Calculated properties

aminated monoclinic HfO2(001), with 3.8 bridging NH2 and 3.8 bridging OH per nm², recoil ejection of NH2 from the surface, center-of-mass impulse on NH₂ along the outward normal, with its N atom 0.82 Å below the highest atom and 2 N-Hf bonds to the substrate, cell area 1.06 nm², T = 0 K
functional: r2SCAN molecular dynamics
remark: not checked against measurements
estimated outward kinetic energy E_k retained by NH₂ after ejection by a recoil of 5.858 eV: 0.07 eV
estimated outward kinetic energy E_k retained by NH₂ after ejection by a recoil of 6.304 eV: 0.54 eV
estimated outward kinetic energy E_k retained by NH₂ after ejection by a recoil of 7.311 eV: 1.45 eV